Computed values

Compound, Space group, Case, Method, Remark, Result
NiVF4, P-421m, -, r2SCAN+U, -, net magnetic moment μ 0.00 μB/atom
Co2Zr2TaN5, Cm, -, r²SCAN, -, density 8.26 g/cc; atomization energy per atom 6.35 eV atom⁻¹
Mo3ReO12, P4, no spin, r2SCAN+U, -, density 5.05 g/cc; DOS at EF 0.073 per eV per atom
Hf2TaWTc3Zn, P4mm, -, r²SCAN, -, average volume per atom 16.5 A^3/atom
TlCu3Ti2S5, P-6m2, -, r²SCAN, the magnetic order is undecided, net magnetic moment μ 0.21 μB/atom
SbB2O3F3, P21, -, r2SCAN+rVV10, -, B0 36 GPa
FeV(BO3)2, R-3, -, r2SCAN+U, -, B0 200 GPa
ZrMo2O7, Pnna, -, r2SCAN+rVV10, the magnetic order is undecided, net magnetic moment μ 0.08 μB/atom